Computed values

pyridine adsorbed on bare α-quartz SiO2(0001), closed by siloxane bridges, molecularly adsorbed at 0.70 per nm² / r2SCAN+rVV10 / net QTAIM charge of the adsorbate: 0.02 e / shift in the local vacuum level above the surface upon adsorption: -0.12 eV
atomic Cl overlayer on Si-terminated PtSi(011), with axes b < a < c, simulation cell of 1.58 nm² in the surface plane / optB88-vdW//rev-vdW-DF2 (remark: not checked against measurements; the surface itself rearranges; lies above a mixture of thinner and denser layers in rev-vdW-DF2) / adlayer formation energy per adsorbate at 8.9/nm², with gas-phase Cl<sub>2</sub> as the reference state: -1.84 eV
gas-phase elimination of atomic chlorine from NiCl<sub>2</sub>⁺ yielding NiCl⁺ / ωB97M-V//ωB97X-D3(BJ) (remark: not checked against measurements; a ground state's spin is unsure; spin-contaminated) / reaction energy for dissociation at 0 K: 1.57 eV
reaction Ru(C2H5)Cp(CO)2* + H* → Ru(C2H5)(CO)2* + CpH* on Ru(0001) precovered with 7.5 H per nm², simulation cell of 1.59 nm² in the surface plane / r2SCAN+rVV10//rev-vdW-DF2 (remark: the same calculation in rev-vdW-DF2 missed its lab check on clean surfaces' barriers; a lower path, on which other bonds change too, may exist; DFT didn't follow the whole path) / activation energy relative to the separately adsorbed reactants: 1.67 eV
single gas-phase pair of neutral Y and In atoms, lowest electronic state found, relative to the separated-atom limit / scalar-relativistic CCSD(T) (remark: not checked against measurements) / interaction potential at an internuclear distance of 1.5 Å: 32.95 eV / interaction potential at an internuclear distance of 1.6 Å: 22.88 eV / interaction potential at an internuclear distance of 1.8 Å: 11.07 eV / interaction potential at an internuclear distance of 2 Å: 5.100 eV
cubic W [Im-3m, #229], Be<sub>W</sub> defect / RPBE + defect scattering theory (remark: spin-orbit coupling would change it) / specific residual resistivity (dilute limit): 8.21 μΩ cm per at.%
0.5 ML O(3-fold hollow)/Mo(110)-(2×1), C atom (in C8H10O2Ru; bonded to O and Ru) of reacted tricarbonyl(2,3-dimethylbutadiene)ruthenium (split into C8H10O2Ru (on Mo and O) and CO (on Mo)), surface coverage 0.89 nm⁻² / r2SCAN on r2SCAN+rVV10 geometries (remark: other products may be lower) / Bader atomic charge q(C) in the electronic ground state: 0.99 e / final-state Bader charge of C, including the core-hole charge: 0.34 e / adsorbate Bader electron gain in the core-hole state (overstates charge transfer): 0.92
*CH<sub>3</sub>C(CH<sub>3</sub>)NH<sub>2</sub> → *CH<sub>3</sub>C(CH<sub>2</sub>)NH<sub>2</sub> + *H over Rh(111) / harmonic transition-state theory on r2SCAN+rVV10//rev-vdW-DF2 (remark: the same calculation in rev-vdW-DF2 missed its lab check on barriers; the slab's lower magnetic state isn't used) / log10(k<sub>1</sub>/s⁻¹), forward step, T = 200 °C: 8.2 / log10(k<sub>1</sub>/s⁻¹), forward step, T = 300 °C: 9.0 / log10(k<sub>1</sub>/s⁻¹), forward step, T = 400 °C: 9.6 / 300 °C reverse rate constant per site at unit coverages, log10(k/s⁻¹): 5.5
system of two uncharged Ne atoms in free space, lowest-energy state found, classical scattering from the repulsive branch, as a function of c.m. collision energy / scalar-relativistic PBE0 (remark: the same calculation in r2SCAN missed its lab check on noble gases' repulsion below 80 eV) / transport cross section at 100 eV: 2.03 Å² / transport cross section at 300 eV: 0.952 Å² / transport cross section at 1000 eV: 0.411 Å² / transport cross section at 3000 eV: 0.158 Å²
an isolated pair of neutral Ag and In atoms, lowest electronic state found, relative to the separate atoms / scalar-relativistic PBE0 (remark: not checked against measurements) / interaction potential at an internuclear distance of 0.8 Å: 639.2 eV / interaction potential at an internuclear distance of 0.9 Å: 402.6 eV / interaction potential at an internuclear distance of 1 Å: 260.1 eV / interaction potential at an internuclear distance of 1.1 Å: 170.5 eV / interaction potential at an internuclear distance of 1.2 Å: 112.1 eV / interaction potential at an internuclear distance of 1.3 Å: 73.02 eV
Σ3 (111) symmetric tilt grain boundary about the [1-10] axis in CsCl-type NiAl, with an interstitial N, areal solute density 1.76 atoms/nm² / r2SCAN + Landauer transport (remark: this method missed its lab check on pure metals' clean boundaries; may not be converged) / increase in resistance-area product over the clean boundary: 0.151 fΩ m² / area-normalized resistance: 0.851 fΩ m² / average electron reflection coefficient: 47.9 % / Landauer G/A: 0.5630 ×10¹⁵ S/m²
bare Si(100), with buckled dimers (p(2×2)) versus amorphous Si3N4 with 4.3 NH2 and 4.3 NH per nm², initial uptake of SiCl4 with no inhibitor, p<sub>precursor</sub> = 10 Pa / transition-state theory on r2SCAN+rVV10 (no better than guessing on published processes) (remark: this method missed its lab check on sticking probabilities; first steps on ideal surfaces, not a film's selectivity; one patch of a glass that a learned potential made; the slab has a lower form; this approach missed its lab check on selectivity; uptake on bare Si may be too low) / log10 uptake rate ratio (bare Si to Si<sub>3</sub>N<sub>4</sub>) at 400 °C: -1.8 / log10 uptake rate ratio (bare Si to Si<sub>3</sub>N<sub>4</sub>) at 500 °C: -1.4 / log10 uptake rate ratio (bare Si to Si<sub>3</sub>N<sub>4</sub>) at 600 °C: -1.2